Crystal; Space group; System; Theory; Remark; Result
Si-P bond breaking in the cluster Si(OH)₃-PH₂, modelling phosphorus-doped silicon, by HF₂⁻ in aqueous solution; -; 1 M etchant, 3 more waters treated explicitly, associative channel; DLPNO-CCSD(T)/CBS//B3LYP-D4 plus ωB97M-V/SMD solvation; "this method missed its lab check; the change with temperature is unreliable"; log10 of the Eyring rate per bond in s⁻¹ (80 °C, 1 mol/L of etchant) 4.3
hafnium zirconate; Pc; gallium incorporated on the hafnium sublattice adjacent to nitrogen incorporated on the oxygen sublattice, ordered phase of the alloy, minimum-energy defect configuration at each q; HSE; "the supercell may bias an open shell's anisotropy; its two charges lie on unlike sites or axes; not checked against measurements"; "transition level above the valence band top at a hydrostatic volume change of -1.5% (+2/+1) 2.016 eV; transition level above the valence band top at a hydrostatic volume change of +1.5% (+2/+1) 2.023 eV; transition level above the valence band top at -2% biaxial strain in the (001) plane (+2/+1) 2.028 eV; transition level above the valence band top at +2% biaxial strain in the (001) plane (+2/+1) 1.997 eV; transition level above the valence band top at -1% strain under uniaxial stress along [100] (+2/+1) 1.959 eV; transition level above the valence band top at +1% strain under uniaxial stress along [100] (+2/+1) 2.079 eV"